A film with its surfaces parallel to the (010) planes of ferrous pyrophosphate (Fe2P2O7) (about 12 Å thick, with Sn for the outermost Fe) was studied in HISS, where its computed band gap equals 4.84 eV.